Calculated properties

| Crystal | Space group | System | Method | Remark | Result |
|---|---|---|---|---|---|
| Ru2 Si2 Y1 | #139 | DFT-r2SCAN optimised crystal structure | HSE06 + Boltzmann transport with a constant mean free path | not checked against measurements | transverse orbital magnetoresistance Δρ/ρ (averaged over three axes, with field times mean free path at 100 T nm) 0.34 %; transverse orbital magnetoresistance Δρ/ρ (averaged over three axes, with field times mean free path at 1000 T nm) 15 %; longitudinal orbital magnetoresistance Δρ/ρ (averaged over three axes, with field times mean free path at 100 T nm) 0.13 %; longitudinal orbital magnetoresistance Δρ/ρ (averaged over three axes, with field times mean free path at 1000 T nm) 6.2 % |
| single Al adatom on the Al-terminated (101) surface of D0_22-Al3Nb | - | lowest-energy termination, no surface reconstruction | PBEsol | not checked against measurements; this ideal face wouldn't be stable in equilibrium | effective formation energy (against the bulk, stoichiometric crystal at 300 °C) 0.37 eV |
| underdense amorphous InGaZnO4 of density 4.75 g/cm³ | - | Zn atom (bonded to 4 O at 1.89 to 2.04 Å), sample 4, generated by quenching, no defect introduced | HSE06 on r²SCAN geometries | such values missed their lab check; a learned potential made the glass | quadrupole coupling C_Q of ⁶⁷Zn 23.7 MHz |
| HfO2 (polar orthorhombic, Pca2_1) co-doped with La on 6.25% and Al on 6.25% of cation sites, with charge-compensating vacancies on 3.12% of the O sublattice | - | unstressed, disorder represented by a single Hf28La2Al2O62 quasirandom cell | PBEsol | not checked against measurements; the polar phase is strongly distorted | lattice constant a 5.241 Å; lattice constant b 5.039 Å; lattice constant c 5.081 Å |
| 180° domain wall of (010) orientation in HfO2 in its polar orthorhombic Pca2_1 structure | - | wall model: tetragonal pattern reversed, polar layers in register (local Pbca symmetry), ε_biaxial = -3% across the polar axis | HSE06 on r²SCAN+rVV10 geometries | not checked against measurements | wall energy -80.2 mJ/m²; barrier for the whole wall to move one step (with oxygen staying in its cation tetrahedron) 427.0 mJ/m² |
| Hf0.5Zr0.5O2 (polar orthorhombic, Pca2_1) co-doped with Al on 6.25% and Ce on 3.12% of cation sites, with charge-compensating vacancies on 1.56% of the O sublattice | - | zero stress, single Zr15Hf14Al2CeO63 SQS, homogeneous polarization switching via the tetragonal phase | PBEsol | not checked against measurements; the tetragonal structure is distorted | switching barrier 33.4 meV per formula unit; energy of the reversed state relative to the start, with the dopants left in place 15.6 meV per formula unit; spontaneous polarization (half the charge switched along c) 46.3 μC/cm² |
| the intermediate in the aqueous cleavage of the Ge-Ge bond of Ge(GeH3)3-GeH3 (a cluster model of germanium) by F⁻ | - | 3 further explicit waters, etchant at 1 mol/L, direct path with no adduct; at this point: with the bond broken and a new group on the center | ωB97M-V/SMD//B3LYP-D4 | - | Ge-Ge Wiberg bond order (bond to the leaving group) 0.07; intrinsic atomic orbital charge on the central Ge 0.41 e; intrinsic atomic orbital charge on the leaving Ge -0.33 e; Ge-F Wiberg bond order (new bond) 0.47 |
| sapphire (Al2O3) | - | substitutional Ta on the Al site, q = +2, w/o free-carrier scattering, directional avg. | PBEsol (partly with r²SCAN force constants) + T-matrix and Boltzmann transport | the same calculation in r2SCAN missed its lab check on dopants that give free carriers; the defect's scattering is probably a little low; may not be converged in the phonon mesh | lattice thermal conductivity at 300 K (1e17 defects/cm³) 36.4 W/(m K); lattice thermal conductivity at 300 K (1e18 defects/cm³) 36.0 W/(m K); lattice thermal conductivity at 300 K (1e19 defects/cm³) 33.4 W/(m K); lattice thermal conductivity at 300 K (1e20 defects/cm³) 23.8 W/(m K); lattice thermal conductivity at 300 K (1e21 defects/cm³) 9.75 W/(m K) |
| Ge-doped anatase TiO2 (4 Ge replacing Ti per 8 f.u.) | - | single SQS, zero stress, space group P2221, ideal anatase axes with a ≤ b, single domain at 0 K and constant strain | PBEsol | the same calculation in r2SCAN+rVV10 missed its lab check | lowest principal static permittivity 14.7; middle principal static permittivity 22.9; highest principal static permittivity 25.0 |
| wurtzite-type AlN with indium substituted on 12.5% and yttrium on 12.5% of the cation sites | - | unstressed, disorder represented by a single Al36In6Y6N48 quasirandom cell | r²SCAN+rVV10 | - | mean Bader charge of Al 2.49 e; mean Bader charge of Y 1.97 e; mean Bader charge of In 1.54 e; mean Bader charge of N -2.31 e |
| α-quartz SiO2 | - | missing O atom paired with substitutional C on the Si site, charge +1, spin 1/2, about C1 symmetry, nucleus: O with 1 C at 1.27 Å and 1 Si at 1.70 Å, 3.95 Å from the atom with the most spin | PBEsol on HSE06 geometries | this charge is never the stable one | isotropic ¹⁷O hyperfine coupling a -5.03 MHz; axial ¹⁷O hyperfine coupling b (A∥ = a + 2b) -0.86 MHz; quadrupole coupling eQVzz/h of ¹⁷O -9.27 MHz; net spin on the atom (in its Voronoi cell) 0.017 electrons |
| bare TiN(100) | - | reaction Ru(PhEt)(Et-chd) → Ru(PhEt)* + Et-chd* (Ru(PhEt)(Et-chd) = (1-ethyl-1,4-cyclohexadiene)(ethylbenzene)ruthenium) at a full inhibitor layer of aniline (bound by aniline → C6H6N* + ½ H2; 4.5 per nm²), less one molecule per cell,, 1.78 nm² cell | optB88-vdW//r²SCAN+rVV10 | not checked against measurements; a higher saddle may lie on the way; from a constrained structure, not a true saddle | transition-state energy (relative to the separated reactants) 1.46 eV; shift of the transition-state energy by the inhibitor (inhibited less uninhibited surface, each at its best site) 1.48 eV |
| diamond cubic Si | #227 | Se on a lattice site paired with As on a lattice site, net spin moment: 0 μB for charge +1, 1 μB for charge 0 | DD-r²SCAN | such values missed their lab check | emission width at 0 K (electron capture at charge +1) 0.07 eV; emission width at 0 K (hole capture at charge 0) 0.08 eV |
| zinc blende Si0.5Ge0.5 | - | interstitial vanadium, atomically ordered alloy, global-minimum geometry for each charge state q | r2SCAN | the spin is unsure; not checked against measurements | transition level above valence band (+1/0) 0.56 eV; pressure coefficient of the transition level's height above the valence band (+1/0) -33 meV/GPa; pressure coefficient of the transition level's depth below the conduction band (+1/0) 16 meV/GPa |
| gas-phase ion-pair formation e⁻ + SnH3(NHtBu) → SnH2(NHtBu)⁺ + H⁻ + e⁻ | - | - | ωB97M-V//ωB97X-D3(BJ) | not checked against measurements | thermochemical threshold energy at 0 K 8.84 eV |
| β-Si3N4 | #176 | substitutional Zn on the Si site, net spin moment: 1 μB for charge +1, 2 μB for charge 0 | r2SCAN | the spin is unsure; a lower electronic state was found; one charge would lose its carrier to a band; such energies were too low in their lab check | vertical emission energy if radiative (electron capture at charge +1) 1.95 eV; vertical photoionization energy (hole release from charge +1) 3.04 eV |
| bare W(110) slab | - | phenylphosphonic acid adsorbed, surface cell area 1.13 nm² | r²SCAN+rVV10 | - | shortest distance from the molecule's C to the surface's W 2.17 Å; shortest distance from the molecule's O to the surface's W 2.11 Å; elongation of the molecule's most stretched C-C bond on adsorption 7 %; net Bader charge of the adsorbed molecule -1.47 e |
| β-Ga2O3 | - | substitutional As on the O site, charge 0, spin 1/2, on the O site with 3 Ga at a mean 1.91 Å, about Cs symmetry, nucleus: Ga with 5 O at 1.94 to 2.17 Å and 1 As at 2.34 Å, 2.34 Å from the atom with the most spin, mean of 2 alike | HSE06 | this charge is never the stable one | quadrupole coupling eQVzz/h of ⁶⁹Ga -31.6 MHz; field-gradient asymmetry η 0.23; net spin on the atom (in its Voronoi cell) 0.025 electrons; net s spin on the atom (in its PAW sphere) 0.004 electrons; net p spin on the atom (in its PAW sphere) 0.006 electrons; net d spin on the atom (in its PAW sphere) 0.004 electrons |
| the reaction SiFI3* → SiI3* + F* on Si-terminated C54-TiSi2(111) | - | - | optB88-vdW//rev-vdW-DF2 | the same calculation in rev-vdW-DF2 missed its lab check; the path may rise further; only an estimate, as no saddle converged; further bonds break past the saddle | activation barrier from the adsorbed reactant 0.31 eV; energy of the transition state relative to the gas-phase reactant -0.44 eV |
| second transition state in the aqueous cleavage of the Ge-H bond of Ge(SiH3)(OH)2-H (a cluster model of SiGe) by HF2⁻ | - | 3 further explicit waters, etchant at 1 mol/L, associative path; at this point: Ge-H breaks and H transfer | ωB97M-V/SMD//B3LYP-D4 | - | Ge-H Wiberg bond order (bond to the leaving group) 0.35; intrinsic atomic orbital charge on the central Ge 1.24 e; intrinsic atomic orbital charge on the leaving H -0.28 e |
| NiAl | Pm-3m | Mn on Ni's site at the antiphase boundary on (112), with a shift of 1/2[11-1] | r2SCAN | - | magnetic moment of Mn (on the site nearest the fault plane) 3.42 μB; magnetic moment of Mn (far from the fault) 3.10 μB |
| Ge | #227 | ordered substitutional alloy with Sn occupying 1/2 of the Ge sites, electrically neutral F-43m cell of GeSn, tensile test along [111], fully relaxed apart from the imposed strain | PBEsol | not checked against measurements; earlier instabilities weren't tested | ideal tensile strength (first peak of the true stress) 10.2 GPa; engineering tensile strain at the peak stress 20 %; change in the ideal tensile strength from the pure host's -25.1 % |
| H2O adsorbed on Ru(0001) precovered with 1.3 PhEt per nm² | - | 1.59 nm² cell, PhEt: ethylbenzene | r²SCAN+rVV10//rev-vdW-DF2 | the same calculation in rev-vdW-DF2 missed its lab check on clean surfaces; the clean surface's cell may differ in width | change in adsorption energy from the clean surface (positive if weaker) 0.08 eV |
| gaseous AuMe(CNMe) | - | name: methyl(methyl isocyanide)gold | ωB97X-D3(BJ) | - | shortest Au-C distance (center to ligand) 1.989 Å; longest Au-C distance (center to ligand) 2.054 Å; C-Au-C angle 180 degrees |